NaScHf$_{2}$O$_{6}$ (sodium scandium hafnium oxide) [Pmm2], at 3 GPa by PBEsol => volume 13.1 A^3/atom
gold monochloride, nanosheet by PBE => harmonic average of the effective mass of holes over crystal directions 0.566 m0